{"formula": "Pt4Sc4Y5", "sg": "I4/m", "xc": "r²SCAN", "plasma frequency [eV]": 1.86, "rms Fermi velocity [×10⁵ m/s]": 1.77, "resistivity times mean free path [×10⁻¹⁶ Ω m²]": 27.1, "lowest plasma frequency [eV]": 1.63, "highest plasma frequency [eV]": 2.26, "resistivity times mean free path along best axis [×10⁻¹⁶ Ω m²]": 19.3}
{"formula": "Mg7Pd2Ga2", "sg": "C2/m", "xc": "r²SCAN", "plasma frequency [eV]": 5.29, "rms Fermi velocity [×10⁵ m/s]": 8.34, "resistivity times mean free path [×10⁻¹⁶ Ω m²]": 15.8, "lowest plasma frequency [eV]": 4.78, "highest plasma frequency [eV]": 5.65, "resistivity times mean free path along best axis [×10⁻¹⁶ Ω m²]": 14.2}
{"formula": "YMg2", "sg": "Pnma", "xc": "r²SCAN", "plasma frequency [eV]": 3.06, "rms Fermi velocity [×10⁵ m/s]": 3.70, "resistivity times mean free path [×10⁻¹⁶ Ω m²]": 21.3, "lowest plasma frequency [eV]": 3.03, "highest plasma frequency [eV]": 3.11, "resistivity times mean free path along best axis [×10⁻¹⁶ Ω m²]": 19.7}
{"formula": "CuLuRbTe3", "sg": "Cmcm", "xc": "r2SCAN+rVV10", "plasma frequency [eV]": 2.09, "rms Fermi velocity [×10⁵ m/s]": 3.30, "resistivity times mean free path [×10⁻¹⁶ Ω m²]": 43.1, "lowest plasma frequency [eV]": 0.59, "highest plasma frequency [eV]": 2.84, "resistivity times mean free path along best axis [×10⁻¹⁶ Ω m²]": 23.7}
{"formula": "Fe2Sc2O7", "sg": "Fd-3m", "xc": "r2SCAN+U", "plasma frequency [eV]": 2.25, "rms Fermi velocity [×10⁵ m/s]": 3.62, "resistivity times mean free path [×10⁻¹⁶ Ω m²]": 37.0, "spin polarisation of current [%]": 100}
{"formula": "Ga3Ni4Ti", "sg": "P4/mmm", "xc": "r²SCAN", "plasma frequency [eV]": 4.69, "rms Fermi velocity [×10⁵ m/s]": 4.36, "resistivity times mean free path [×10⁻¹⁶ Ω m²]": 9.93, "lowest plasma frequency [eV]": 4.52, "highest plasma frequency [eV]": 4.78, "resistivity times mean free path along best axis [×10⁻¹⁶ Ω m²]": 9.87}
{"formula": "Po2Se3", "sg": "C2/m", "xc": "r2SCAN+rVV10", "plasma frequency [eV]": 4.01, "rms Fermi velocity [×10⁵ m/s]": 7.90, "resistivity times mean free path [×10⁻¹⁶ Ω m²]": 26.2, "lowest plasma frequency [eV]": 1.19, "highest plasma frequency [eV]": 5.88, "resistivity times mean free path along best axis [×10⁻¹⁶ Ω m²]": 13.2}
{"formula": "Ca2Au4SnGe3", "sg": "P-4m2", "xc": "r²SCAN", "plasma frequency [eV]": 5.11, "rms Fermi velocity [×10⁵ m/s]": 7.75, "resistivity times mean free path [×10⁻¹⁶ Ω m²]": 15.3, "lowest plasma frequency [eV]": 5.02, "highest plasma frequency [eV]": 5.15, "resistivity times mean free path along best axis [×10⁻¹⁶ Ω m²]": 14.7}
{"formula": "Ru2MnTi", "sg": "Fm-3m", "xc": "r²SCAN", "plasma frequency [eV]": 3.49, "rms Fermi velocity [×10⁵ m/s]": 3.04, "resistivity times mean free path [×10⁻¹⁶ Ω m²]": 13.2}
{"formula": "Zn2LaSb2", "sg": "Cmcm", "xc": "r²SCAN", "plasma frequency [eV]": 4.34, "rms Fermi velocity [×10⁵ m/s]": 6.81, "resistivity times mean free path [×10⁻¹⁶ Ω m²]": 21.2, "lowest plasma frequency [eV]": 1.13, "highest plasma frequency [eV]": 5.29, "resistivity times mean free path along best axis [×10⁻¹⁶ Ω m²]": 14.4}
{"formula": "ZnCuMg2", "sg": "Cmcm", "xc": "r²SCAN", "plasma frequency [eV]": 5.87, "rms Fermi velocity [×10⁵ m/s]": 9.73, "resistivity times mean free path [×10⁻¹⁶ Ω m²]": 15.1, "lowest plasma frequency [eV]": 4.31, "highest plasma frequency [eV]": 7.16, "resistivity times mean free path along best axis [×10⁻¹⁶ Ω m²]": 10.9}
{"formula": "In3PtIrTi3", "sg": "P-6", "xc": "r²SCAN", "plasma frequency [eV]": 2.34, "rms Fermi velocity [×10⁵ m/s]": 2.71, "resistivity times mean free path [×10⁻¹⁶ Ω m²]": 28.4, "lowest plasma frequency [eV]": 1.51, "highest plasma frequency [eV]": 3.44, "resistivity times mean free path along best axis [×10⁻¹⁶ Ω m²]": 14.4}
{"formula": "RuAg2Sr2O6", "sg": "C2/m", "xc": "r²SCAN", "plasma frequency [eV]": 0.84, "rms Fermi velocity [×10⁵ m/s]": 1.03, "resistivity times mean free path [×10⁻¹⁶ Ω m²]": 82.3, "lowest plasma frequency [eV]": 0.74, "highest plasma frequency [eV]": 0.94, "resistivity times mean free path along best axis [×10⁻¹⁶ Ω m²]": 65.7}
{"formula": "Y6SiS4", "sg": "Cmcm", "xc": "r²SCAN", "plasma frequency [eV]": 2.41, "rms Fermi velocity [×10⁵ m/s]": 3.01, "resistivity times mean free path [×10⁻¹⁶ Ω m²]": 28.1, "lowest plasma frequency [eV]": 2.30, "highest plasma frequency [eV]": 2.55, "resistivity times mean free path along best axis [×10⁻¹⁶ Ω m²]": 27.4}
{"formula": "Ru2Cr2N", "sg": "R-3m", "xc": "r²SCAN", "plasma frequency [eV]": 3.20, "rms Fermi velocity [×10⁵ m/s]": 2.75, "resistivity times mean free path [×10⁻¹⁶ Ω m²]": 14.5, "lowest plasma frequency [eV]": 1.63, "highest plasma frequency [eV]": 3.74, "resistivity times mean free path along best axis [×10⁻¹⁶ Ω m²]": 10.9}
{"formula": "Ca3Ni6GaB2", "sg": "R-3m", "xc": "r²SCAN", "plasma frequency [eV]": 3.38, "rms Fermi velocity [×10⁵ m/s]": 3.48, "resistivity times mean free path [×10⁻¹⁶ Ω m²]": 16.5, "lowest plasma frequency [eV]": 2.74, "highest plasma frequency [eV]": 4.38, "resistivity times mean free path along best axis [×10⁻¹⁶ Ω m²]": 11.1}